DFT results

Q: What does r²SCAN+rVV10 give for FeB(001) on a hexagonal CuAlO₂(101̄0) substrate (remark: this method failed a lab check: work of separation)?
A: The work per unit area to separate the interface into two free surfaces is 1.53 J/m^2.

Q: What does r²SCAN+rVV10 give for Fe(110)/LaScO₃(010) (orthorhombic perovskite structure) (remark: this method failed a lab check: a work of adhesion's change between two substrates)?
A: The reversible work per unit area to separate the interface into two free surfaces is 1.52 J/m^2, the effective work of adhesion min(W_sep, 2γ_metal) is 1.52 J/m^2 and the Young contact angle θY is 118 degrees.